First-principles data

vdW-DF-cx run on ordered KNa₀.₅Li₀.₅S₀.₅Se₀.₅ [Pmm2, #25] finished: energy of mixing from K2Li2SSe and K2Na2SSe in the P4mm structure = 24.37 meV/atom